RhSbSe [P2₁3]
functional: r2SCAN+rVV10
compression modulus: 128 GPa